| formula | symmetry | system | method | result |
|---|---|---|---|---|
| La2Pd3NiGa2 | P3m1 | Hf substituting for La (14-fold site), 1 in 8 | r2SCAN meta-GGA | lattice parameter along the a axis 4.362 Å; unit-cell parameter c 9.424 Å; doped-site bond distance d_avg, averaged over the 14 nearest neighbours 3.080 Å; ΔV/V (per-atom volumes) -3.395 % |
| Ti2FePt(110) | P4/mmm, no. 123 | 8.1 Å thick film | r2SCAN meta-GGA | vacuum work function 4.31 eV |